Computed values

RPBE on rescaled r²SCAN geometries gives the V_N–C complex in Ta4N5 (I4/m) (lowest-energy N site) (remark: not checked against measurements) a log10 of the vacancy concentration per host atom required to trap 50% of the C at 100 °C of -60.7, a log10 of the vacancy concentration per host atom required to trap 50% of the C at 400 °C of -33.9 and a log10 of the vacancy concentration per host atom required to trap 50% of the C at 800 °C of -21.4.
r²SCAN+rVV10 on rescaled r²SCAN geometries gives the bound vacancy–carbon pair in Re (rhenium) (P6_3/mmc) (remark: not checked against measurements) a log10 of the vacancy concentration per host atom required to trap 50% of the C at 100 °C of -8.7, a log10 of the vacancy concentration per host atom required to trap 50% of the C at 400 °C of -5.3 and a log10 of the vacancy concentration per host atom required to trap 50% of the C at 800 °C of -3.7.
r²SCAN+rVV10 on rescaled r²SCAN geometries predicts that carbon trapped by the vanadium vacancy in VSi2 (vanadium disilicide) (P6_222) (remark: not checked against measurements) has a log10 of the vacancy concentration per host atom required to trap 50% of the C at 100 °C of -13.1, a log10 of the vacancy concentration per host atom required to trap 50% of the C at 400 °C of -7.7 and a log10 of the vacancy concentration per host atom required to trap 50% of the C at 800 °C of -5.2.